Within HSE06 at r²SCAN's lattice, C on B's site next to O on N's site in BN [F-43m] (charge -1, Cs symmetry) is found to have a mean distance from C to 2 N neighbours (for the defect's C) of 1.434 Å and a mean distance from O to 2 B neighbours (for the defect's O) of 1.459 Å.